[r2SCAN + T-matrix and Boltzmann transport] cubic zinc monoselenide, Si at the Zn position, defects of charge +2 at 1×10²⁰ cm⁻³, 300 K, single-mode relaxation time approximation, no scattering by free electrons or holes (remark: this method missed its lab check on dopants that give free carriers; the defect's scattering is probably a little low): phonon frequency f_50 at 50% of the accumulated κ_ph = 1.2 THz, phonon MFP at 50% thermal conductivity accumulation = 180 nm
[r2SCAN + T-matrix and Boltzmann transport] zinc-blende gallium monoarsenide, interstitial P, defects of charge -1 at 1×10²⁰ cm⁻³, 300 K, single-mode relaxation time approximation, no scattering by free electrons or holes (remark: this method missed its lab check on dopants that give free carriers; the defect's scattering is probably a little low): phonon frequency f_50 at 50% of the accumulated κ_ph = 1.7 THz, phonon MFP at 50% thermal conductivity accumulation = 68 nm